First-principles data

We ran r²SCAN+rVV10 on the reaction HfCpCl3 → Hf(C5H5)Cl2* + Cl* (HfCpCl3 = trichloro(cyclopentadienyl)hafnium) at a full inhibitor layer of acetylacetone (enol) (bound by Hacac → C5H7O2* + ½ H2; 2.5 per nm²) on bare Ru(0001) slab (1.57 nm² supercell) (remark: not checked against measurements; the inhibitors move aside, over an unknown barrier) and found that its reaction energy from the separated reactants to the adsorbed products is -0.28 eV.
We ran rev-vdW-DF2 on Mo(CH3)F5(a) → MoF5(a) + CH3(a) on the molybdenum (321) surface (remark: this method puts whole depositions too far uphill) and found that its reaction energy with each species adsorbed separately is -1.62 eV.